Computed values

When a Ge dangling bond (backed by two O and one Ge) with B in place of the Ge near the interface of GeO2 on Ge(001) (model 2) (1.2 Å into the amorphous GeO2 from interface 1) is calculated with HISS (remark: one site in one model; one charge is only metastable; a nearby site is lower; a lower state of another sort isn't counted; the same calculation in HSE06 missed its lab check), the ε(+2/+1) − E_VBM, Ge is -0.24 eV, the ε(+2/0) − E_VBM, Ge is -0.67 eV and the ε(+1/0) − E_VBM, Ge is -1.11 eV.